- defect chalcopyrite mercury gallium telluride, point defect Cd_Ga (site 1 of 2), 1/10 substitution: DFT (PBEsol) a-axis lattice constant 6.087 Å, c 11.86 Å, average bond length at the dopant site (4 nearest neighbors) 2.778 Å, per-atom volume change ΔV/V0 0.265 %
- GeSi2N4 (Pm), neutral N vacancy (site 8 of 8), 28-atom cell: DFT (PBEsol) average nearest-neighbor outward relaxation at the defect site -0.020 Å, displacement d_max of the most displaced host atom 0.053 Å